First-principles data

Crystal	Space group	Theory	Result
RuSnBaO5	Pbam, No. 55	DFT-r2SCAN	ΔH_f -1.8 eV/atom
MoTiNiO6	Pna2_1, No. 33	r²SCAN+U	theoretical band gap 2.2 eV
CaCoCrVSe6	Cm	DFT-r2SCAN	ΔH_f -1.0 eV/atom
germanium disulfide(001) slab	P4_2/nmc, No. 137	DFT-r2SCAN	IP 6.0 eV
Ag5S3	C2, No. 5	r²SCAN+rVV10	ρ 6.65 g/cc; DOS at the Fermi level 0.08 per eV per atom
AlCu3O6	P-3m1, No. 164	DFT-r2SCAN	ρ 5.26 g/cc; decomposition energy (negative if stable) 153 meV atom⁻¹; crystal binding energy relative to isolated atoms 4.38 eV/atom
WO7N2	P-4, No. 81	r²SCAN+rVV10	ρ 4.00 g/cc; decomposition energy (negative if stable) 28 meV atom⁻¹; crystal binding energy relative to isolated atoms 4.84 eV/atom
OsAlO4	I4_1md, No. 109	DFT-r2SCAN	largest local moment 1.20 μ_B; saturation magnetisation μ_0M_s 0.00 T; energy gain of the FM state over the most stable alternative spin configuration -162 meV per magnetic atom
Zr3Ge2	P4/mbm, No. 127	DFT-r2SCAN	average volume per atom 19 Å3/atom
W2Fe4MgBa5KRbO19	P3m1, No. 156	DFT-HSE06	theoretical smallest valence-to-conduction band separation at the same k-point 3.48 eV
SnHgS	P2_1/m, No. 11	HSE06 with spin-orbit coupling	theoretical band gap 0.0 eV
Au6Ti	C2/m, No. 12	DFT-r2SCAN	ρ 17.01 g/cc; decomposition energy (negative if stable) 2 meV atom⁻¹; crystal binding energy relative to isolated atoms 3.82 eV/atom; DOS at the Fermi level 0.35 per eV per atom